Simulation summary

pristine Co(0001), C atom (bonded to H and 2 C, and to 2 Co of the surface; one of 2 alike) of intact adsorbed thiophene, adsorption density 1.19 nm⁻² by PBEsol ΔSCF on r2SCAN+rVV10 geometries (remark: not checked against measurements; at best metastable, as a reacted form is lower) → core-level C 1s binding-energy shift (relative to C bonded to H and 2 C in gaseous thiophene, after adding the adsorbate-free surface's work function) -0.69 eV
a-InGaZnO4 with OH coverage of 6.9 nm⁻², C atom (in C6H16HfN2; bonded to 3 H and C; 2.7 Å above the adsorbate-free surface's top heavy atom) of the adsorbed product of the step O-H* + O-Hf(NEtMe)3* → (O)2Hf(NEtMe)2* + HNEtMe (earlier: Hf(NEtMe)4 binds at O-H and loses NEtMe as HNEtMe), adsorption density 0.86 nm⁻² by HSE06 ΔSCF on r2SCAN+rVV10 geometries (remark: not checked against measurements; one small patch, and a learned potential made the glass; the surface is metastable, as it has a lower form; the product may have lower forms) → C 1s binding energy shift relative to C bonded to 3 H and one C in gas-phase Hf(NEtMe)4 0.32 eV
pristine Ir(111), C atom (in CH3; bonded to 3 H, and to Ir of the surface) of the adsorbed product of the step OMe* → O* + CH3* (earlier: OMe is adsorbed alone), adsorption density 0.98 nm⁻² by PBEsol ΔSCF on r2SCAN+rVV10 geometries (remark: not checked against measurements; the product may have lower forms) → core-level C 1s binding-energy shift (relative to C bonded to 3 H and O in gaseous MeOH, after adding the adsorbate-free surface's work function) -4.24 eV
Ru(0001), with a quarter layer of O in hcp hollows (2×2), C atom (in C2H6N; bonded to 3 H and N; C-N 1.47 Å) of the adsorbed product of the step Ti(NMe2)4 → Ti(NMe2)3* + NMe2*, coverage 0.99 per nm² by RPBE ΔSCF on r2SCAN+rVV10 geometries (remark: not checked against measurements; the product may have lower forms) → core-level C 1s binding-energy shift (relative to C bonded to 3 H and N in gaseous Ti(NMe2)4, a mean over 8 such atoms, after adding the adsorbate-free surface's work function) -0.46 eV
α-cristobalite SiO2(101) surface with 4.9 single silanol groups per nm², C atom (in C12H21O5Ti; bonded to 3 C and Ti; C-C 1.38 to 1.52 Å, C-Ti 2.65 Å; one of 2 alike) of the adsorbed product of the step O-Ti(C5Me5)(OMe)2* + O3 → O-Ti(OMe)2(C5Me5O3)* (earlier: Ti(C5Me5)(OMe)3 binds at O-H and loses OMe as MeOH), adsorption density 0.61 nm⁻² by HSE06 ΔSCF on r2SCAN+rVV10 geometries (remark: not checked against measurements; the product may have lower forms) → core-level C 1s binding-energy shift (relative to C bonded to 3 C and Ti in gaseous Ti(C5Me5)(OMe)3) 0.42 eV
Si(100)-(2×1), with one NH2 and one H on each dimer, and every NH2 on the same side of the row, C atom (bonded to 3 H and Al; one of 3 alike) of intact adsorbed AlMe3, coverage 0.85 per nm² by HSE06 ΔSCF on r2SCAN+rVV10 geometries (remark: not checked against measurements) → ΔEB(C 1s) relative to gaseous Me3Al (reference C bound to 3 H and Al) -2.38 eV
GaN(10-10) (clean surface), C atom (bonded to H, N and 2 C; one of 2 alike) of intact adsorbed SiH3(NiPr2), adsorption density 1.01 nm⁻² by r2SCAN ΔSCF on r2SCAN+rVV10 geometries (remark: not checked against measurements; at best metastable, as a reacted form is lower) → core-level C 1s binding-energy shift (relative to C bonded to H, N and 2 C in gaseous SiH3(NiPr2)) -0.02 eV, initial-state part of the C 1s shift (relative to C bonded to H, N and 2 C in gaseous SiH3(NiPr2)) 1.30 eV, final-state (screening) part of the C 1s shift (relative to C bonded to H, N and 2 C in gaseous SiH3(NiPr2)) -1.32 eV
ZrO2(-111) (monoclinic, hydroxylated, bridging OH at 4.5 nm⁻²), C atom (in C16H41HfN4; bonded to 3 H and C; one of 8 alike) of reacted Hf(NEt2)4 (turned into C16H41HfN4 (with H from the slab, on O)), adsorption density 0.56 nm⁻² by PBEsol ΔSCF on r2SCAN+rVV10 geometries (remark: not checked against measurements; other products may be lower) → core-level C 1s binding-energy shift (relative to C bonded to 3 H and C in gaseous Hf(NEt2)4) -0.32 eV